* orthorhombic TiSn₃Se₈ (Cmmm), at 1 GPa: DFT-PBEsol (remark: doubtful: the cells may differ in a second way, such as a distortion that only some of them made, so their differences needn't come from the stated change) average nearest-neighbor distance at the 8-coordinate Ti site 2.593 Å